First-principles data

| compound | system | functional | result |
|---|---|---|---|
| gaseous InCl3(NMe3)⁺ | doublet, in loosely held pieces, cation of: trichloro(trimethylamine)indium | ωB97X-D3(BJ) | d_min(In–Cl) 2.251 Å; In–N distance 4.620 Å |
| gaseous InCl3(OMe2) | - | PBE0-D3(BJ) | minimum In-Cl distance from the central atom to a ligand 2.318 Å; longest In–Cl distance from central atom to ligand 2.329 Å; central-atom-to-ligand In-O distance 2.258 Å; IAO atomic charge at the In center 1.00 e; q(In) of the central atom from Bader analysis 1.70 e |